First-principles data

Within DFT-r2SCAN, Cs6CuAgO2 (P-6m2) is found to have a conduction-band effective mass of 0.67 mₑ.
B3P2N (Cmc21, #36) was studied in GLLB-SC (remark: doubtful), where its conduction-band effective mass equals 0.42 mₑ.
Within DFT-PBE, a nanosheet of MoO3 (strained +0.75% along both in-plane axes) is found to have a conduction-band effective mass of 0.73 mₑ.
Within DFT-r2SCAN, PbAl2ZrO6 (R32, #155) is found to have a conduction-band effective mass of 1.34 mₑ.
ScCu2InO4 (P-3m1, #164) was studied in WC, where its conduction-band effective mass equals 0.47 mₑ.
Within DFT-PBEsol, β-LiAlH4 (uniaxial strain ε = -1% along [001]) is found to have a conduction-band effective mass of 0.49 mₑ.
ZrPtS4 (P2/m, #10) was studied in PBE+D3(BJ), where its conduction-band effective mass equals 0.42 mₑ.
Within DFT-r2SCAN, TiO2 (P3221, #154) (under biaxial strain of +2.4% in the (11-20) plane, other dimensions fixed) (remark: doubtful) is found to have a conduction-band effective mass of 1.13 mₑ. Experiment gives unstrained TiO2 (anatase, I41/amd) an electron mass of 1 m_e (approximate).
Within GLLB-SC, a sheet of SnSb2Te4 (+1.5% biaxial strain in its plane) is found to have a conduction-band effective mass of 0.11 mₑ.
ZnSe2O5 (C2/c) was studied in PBE+D3(BJ), where its conduction-band effective mass equals 0.82 mₑ.
Ba2HfZrO6 (P4/mmm, #123) was studied in DFT-r2SCAN, where its conduction-band effective mass equals 0.53 mₑ.
TiSnSi2O8 (Pmmm) was studied in DFT-PBE, where its conduction-band effective mass equals 0.67 mₑ.
Within LAK, Na2MgSiO4 (C2221, #20) is found to have a conduction-band effective mass of 0.45 mₑ.
Within DFT-PBEsol, a sheet of Mo2SSe3 is found to have a conduction-band effective mass of 0.59 mₑ.
Within DFT-PBE, LaBiAl2O6 (R32) (+0.75% biaxial strain in the (0001) plane) is found to have a conduction-band effective mass of 0.33 mₑ.
Sr2BiNbO6 (I4/m, #87) (pressurized to 5 GPa) was studied in mBJ, where its conduction-band effective mass equals 0.68 mₑ.
orthorhombic NaOH (+1.5% equibiaxial strain in (001)) was studied in DFT-PBEsol, where its conduction-band effective mass equals 0.47 mₑ.
Within DFT-r2SCAN, zinc-blende AlP (uniaxial strain ε = +2.4% along [110]) (remark: doubtful: the result may have an error that comes from the set-up or the analysis) is found to have a conduction-band effective mass of 0.34 mₑ.
Within DFT-r2SCAN, Ba2F3Cl (R3m, #160) is found to have a conduction-band effective mass of 0.52 mₑ.
Tl2Y2S3O (Pm, #6) (under biaxial strain of +2% in the (001) plane, other dimensions fixed) was studied in r2SCAN+rVV10, where its conduction-band effective mass equals 0.66 mₑ.
Within DFT-PBEsol, SnSi3O8 (P3) is found to have a conduction-band effective mass of 0.73 mₑ.
In2AuCl3 (P-3m1) was studied in DFT-PBEsol, where its conduction-band effective mass equals 0.30 mₑ.
ScGa2AlO6 (R3) (+2.4% uniaxial strain along [0001]) was studied in DFT-PBE, where its conduction-band effective mass equals 0.38 mₑ.
Within DFT-PBEsol, SnGeSi2O8 (P1) (-1.2% biaxial strain in the (001) plane) is found to have a conduction-band effective mass of 0.61 mₑ.